Simulation summary

Si₂GeSn (P4̄m2), neutral Sn on the Si site, under +2.4% of biaxial strain in the (001) plane, 32-atom cell, from the pure elements by PBE => formation energy 0.1 eV
Hf₃ZrO₈ (Pmm2), neutral Hf vacancy (site 2 of 2), 24-atom cell, from the pure elements by PBEsol (remark: doubtful) => formation energy 17.1 eV
GeSi₃O₈ (C2/m), neutral Si vacancy (site 2 of 2), 36-atom cell, from the pure elements by PBE => formation energy 13.7 eV
GaBS2 (P-6m2), neutral Ga vacancy, 32-atom cell, from the pure elements by MS2 (remark: doubtful: it includes the strain energy of another functional's geometry) => formation energy 3.6 eV